{"compound": "CsBa3(CN2)(N3)F4", "space_group": "Cmme", "method": "DFT-HSE06", "computed band gap [eV]": 4.00}
{"compound": "Nb3Cl7", "space_group": "Cmce", "method": "DFT-HSE06", "computed band gap [eV]": 1.41}
{"compound": "monoclinic ordered Sn0.1Ge0.7Si0.2", "space_group": "P21, No. 4", "method": "DFT-HSE06", "computed band gap [eV]": 0.62}
{"compound": "rhombohedral Cs2NaYBr6", "space_group": "R-3m, No. 166", "method": "DFT-HSE06", "computed band gap [eV]": 5.44}